* Lu2Ni2O7 (Fd-3m): DFT-r2SCAN density ρ 8.46 g/cc, E_hull (compound itself excluded from the hull) -17 meV per atom, cohesive energy per atom 5.73 eV per atom
* trigonal RhPtGa3 (P3m1): DFT-r2SCAN density ρ 10.64 g/cc, E_hull (compound itself excluded from the hull) 46 meV per atom, cohesive energy per atom 4.55 eV per atom, DOS at the Fermi level 0.32 per eV per atom
* orthorhombic Ca3Mg4Si4 (Immm): DFT-r2SCAN density ρ 2.27 g/cc, cohesive energy per atom 3.31 eV per atom, DOS at the Fermi level 0.113 per eV per atom
* hexagonal LiSrPd (P63/mmc): DFT-r2SCAN density ρ 4.62 g/cc, E_hull (compound itself excluded from the hull) 43 meV per atom, cohesive energy per atom 2.87 eV per atom, DOS at the Fermi level 0.48 per eV per atom
* LuRu2 (Fd-3m): DFT-r2SCAN density ρ 12.25 g/cc, E_hull (compound itself excluded from the hull) 38 meV per atom, cohesive energy per atom 5.97 eV per atom, DOS at the Fermi level 0.84 per eV per atom
* trigonal YHf2W6 (P-3m1): DFT-PBE density ρ 15.07 g/cc, E_hull (compound itself excluded from the hull) 62 meV per atom, cohesive energy per atom 7.53 eV per atom, DOS at the Fermi level 0.69 per eV per atom
* monoclinic Rh3SbTe3 (Cm): DFT-r2SCAN density ρ 8.86 g/cc, E_hull (compound itself excluded from the hull) 46 meV per atom, cohesive energy per atom 4.09 eV per atom, DOS at the Fermi level 0.47 per eV per atom
* hexagonal GdNi5 (P6/mmm): DFT-r2SCAN density ρ 9.35 g/cc, E_hull (compound itself excluded from the hull) -37 meV per atom, cohesive energy per atom 4.82 eV per atom, DOS at the Fermi level 0.71 per eV per atom; vs expt.: density 9.07 g/cm³ (CaCu5 type, X-ray density from lattice constants)
* tetragonal LaRu2BeGa2 (P4/mmm): DFT-r2SCAN density ρ 7.88 g/cc, E_hull (compound itself excluded from the hull) 43 meV per atom, cohesive energy per atom 4.84 eV per atom, DOS at the Fermi level 0.40 per eV per atom
* orthorhombic LaNiGa2 (Cmmm): DFT-PBEsol density ρ 7.29 g/cc, DOS at the Fermi level 0.74 per eV per atom
* monoclinic Ta9Bi (C2/m), spin-restricted: r2SCAN+rVV10 density ρ 16.06 g/cc, cohesive energy per atom 7.71 eV per atom, DOS at the Fermi level 1.021 per eV per atom
* monoclinic LaTmSiO5 (C2/c): DFT-r2SCAN density ρ 6.15 g/cc, E_hull (compound itself excluded from the hull) 10 meV per atom